With r2SCAN, we obtain for an extra Cl atom in amorphous Ru72B28 (mean over cells) (remark: not checked against measurements; one hop may have a higher saddle; leaves out a cell with no converged saddle; a learned potential made the glass) a ZPE correction to the permeation activation energy, relative to gaseous Cl₂ of 0.03 eV.